Simulation summary

1. BaSrYWO₆ (P-1): r²SCAN+U mean Bader basin volume (Ba) 22.1 Å³, mean Bader basin volume (Sr) 17.2 Å³, mean Bader basin volume (Y) 11.9 Å³, mean Bader basin volume (W) 9.5 Å³, mean Bader basin volume (O) 14.0 Å³
2. Ti6Nb2Al (C2/m): DFT-r2SCAN mean Bader basin volume (Ti) 14.5 Å³, mean Bader basin volume (Nb) 24.4 Å³, mean Bader basin volume (Al) 18.8 Å³
3. Rb₂NaPaS₄ (P2/m): r²SCAN+rVV10 mean Bader basin volume (Rb) 27.9 Å³, mean Bader basin volume (Na) 9.3 Å³, mean Bader basin volume (Pa) 19.2 Å³, mean Bader basin volume (S) 34.2 Å³
4. PuSbO₅ (C2/c): r²SCAN+U mean Bader basin volume (Pu) 14.8 Å³, mean Bader basin volume (Sb) 9.0 Å³, mean Bader basin volume (O) 14.6 Å³
5. Sr₂FeTcO₆ (I4/m): r²SCAN+U mean Bader basin volume (Sr) 15.6 Å³, mean Bader basin volume (Fe) 7.3 Å³, mean Bader basin volume (Tc) 9.2 Å³, mean Bader basin volume (O) 12.3 Å³
6. C₂H₆OS (P2₁/c): r²SCAN+rVV10 mean Bader basin volume (C) 11.3 Å³, mean Bader basin volume (H) 6.1 Å³, mean Bader basin volume (O) 17.6 Å³, mean Bader basin volume (S) 17.2 Å³
7. Y2ScTe2 (P4/mbm): r²SCAN+rVV10 mean Bader basin volume (Y) 18.6 Å³, mean Bader basin volume (Sc) 21.1 Å³, mean Bader basin volume (Te) 36.7 Å³
8. Y₅BiSb₄ (Immm): r²SCAN+rVV10 mean Bader basin volume (Y) 16.9 Å³, mean Bader basin volume (Bi) 43.5 Å³, mean Bader basin volume (Sb) 42.6 Å³
9. HfPd₅As (P4/mmm): DFT-r2SCAN mean Bader basin volume (Hf) 12.5 Å³, mean Bader basin volume (Pd) 17.2 Å³, mean Bader basin volume (As) 15.3 Å³
10. Rb₂CdCr₂O₈·2H₂O (P-1): DFT-r2SCAN mean Bader basin volume (Rb) 25.6 Å³, mean Bader basin volume (Cd) 14.5 Å³, mean Bader basin volume (Cr) 7.3 Å³, mean Bader basin volume (O) 17.5 Å³, mean Bader basin volume (H) 1.8 Å³
11. ferroelectric RDP (rubidium dihydrogen orthophosphate): DFT-r2SCAN mean Bader basin volume (Rb) 27.0 Å³, mean Bader basin volume (H) 1.2 Å³, mean Bader basin volume (P) 2.9 Å³, mean Bader basin volume (O) 18.0 Å³
12. HfFe₂Al₅ (I4/mmm): DFT-r2SCAN mean Bader basin volume (Hf) 16.9 Å³, mean Bader basin volume (Fe) 17.6 Å³, mean Bader basin volume (Al) 13.1 Å³
13. TlGeF₃ (P2₁/m): r²SCAN+rVV10 mean Bader basin volume (Tl) 28.3 Å³, mean Bader basin volume (Ge) 18.3 Å³, mean Bader basin volume (F) 15.4 Å³
14. Sc3S4 (Cmmm): DFT-r2SCAN mean Bader basin volume (Sc) 10.2 Å³, mean Bader basin volume (S) 27.2 Å³
15. Rb2Mg3Br8 (C2/m): r²SCAN+rVV10 mean Bader basin volume (Rb) 28.4 Å³, mean Bader basin volume (Mg) 6.0 Å³, mean Bader basin volume (Br) 39.9 Å³
16. CaY₃Ir₈ (R3m): DFT-r2SCAN mean Bader basin volume (Ca) 11.9 Å³, mean Bader basin volume (Y) 14.0 Å³, mean Bader basin volume (Ir) 20.0 Å³
17. C₁₀H₁₈AgN₃O₆ (P-1): r²SCAN+rVV10 mean Bader basin volume (Ag) 23.7 Å³, mean Bader basin volume (C) 8.8 Å³, mean Bader basin volume (O) 16.9 Å³, mean Bader basin volume (N) 11.2 Å³, mean Bader basin volume (H) 4.3 Å³
18. NaMoP₂O₇ (P2₁/c): r²SCAN+U mean Bader basin volume (Na) 9.3 Å³, mean Bader basin volume (Mo) 12.5 Å³, mean Bader basin volume (P) 2.8 Å³, mean Bader basin volume (O) 15.8 Å³
19. Au₁₂Zn₅Al₂ (C2/m): DFT-r2SCAN mean Bader basin volume (Au) 20.7 Å³, mean Bader basin volume (Zn) 11.8 Å³, mean Bader basin volume (Al) 6.6 Å³
20. V7Sb3O24 (P1): r²SCAN+U mean Bader basin volume (V) 7.6 Å³, mean Bader basin volume (Sb) 8.7 Å³, mean Bader basin volume (O) 17.0 Å³
21. Rh6Ir2Cu (C2/m): DFT-r2SCAN mean Bader basin volume (Rh) 13.6 Å³, mean Bader basin volume (Ir) 15.6 Å³, mean Bader basin volume (Cu) 10.1 Å³
22. Ca₂Pt₄CuSn₃ (P-4m2): DFT-r2SCAN mean Bader basin volume (Ca) 14.1 Å³, mean Bader basin volume (Pt) 25.7 Å³, mean Bader basin volume (Cu) 14.6 Å³, mean Bader basin volume (Sn) 20.7 Å³
23. NiCu₈Zn₃ (Pm): DFT-r2SCAN mean Bader basin volume (Ni) 11.8 Å³, mean Bader basin volume (Cu) 11.8 Å³, mean Bader basin volume (Zn) 11.9 Å³
24. CsC₃N₃Se₃ (C2/c): r²SCAN+rVV10 mean Bader basin volume (Cs) 36.9 Å³, mean Bader basin volume (C) 11.1 Å³, mean Bader basin volume (N) 21.5 Å³, mean Bader basin volume (Se) 30.4 Å³
25. Y8Pd2Zn (C2/m): DFT-r2SCAN mean Bader basin volume (Y) 22.2 Å³, mean Bader basin volume (Pd) 39.4 Å³, mean Bader basin volume (Zn) 40.6 Å³
26. Y₃MgRh₄ (R-3m): DFT-r2SCAN mean Bader basin volume (Y) 14.1 Å³, mean Bader basin volume (Mg) 6.0 Å³, mean Bader basin volume (Rh) 25.3 Å³
27. BaCaZn₂Ga₂ (P-3m1): DFT-r2SCAN mean Bader basin volume (Ba) 30.3 Å³, mean Bader basin volume (Ca) 13.4 Å³, mean Bader basin volume (Zn) 23.3 Å³, mean Bader basin volume (Ga) 27.5 Å³
28. PtCuAl₂ (Fm-3m): DFT-r2SCAN mean Bader basin volume (Pt) 28.8 Å³, mean Bader basin volume (Cu) 14.3 Å³, mean Bader basin volume (Al) 5.8 Å³
29. La3Cu2In9 (Immm): DFT-r2SCAN mean Bader basin volume (La) 25.0 Å³, mean Bader basin volume (Cu) 18.5 Å³, mean Bader basin volume (In) 26.1 Å³
30. Sc₄RhPd₂In (R-3m): DFT-r2SCAN mean Bader basin volume (Sc) 11.2 Å³, mean Bader basin volume (Rh) 26.7 Å³, mean Bader basin volume (Pd) 25.6 Å³, mean Bader basin volume (In) 26.6 Å³
31. Cs₃K₃Te₄Se₂ (P-62m): r²SCAN+rVV10 mean Bader basin volume (Cs) 40.4 Å³, mean Bader basin volume (K) 25.5 Å³, mean Bader basin volume (Te) 55.6 Å³, mean Bader basin volume (Se) 42.9 Å³
32. LaPdGa₆ (P4/mmm): DFT-r2SCAN mean Bader basin volume (La) 23.1 Å³, mean Bader basin volume (Pd) 19.9 Å³, mean Bader basin volume (Ga) 18.2 Å³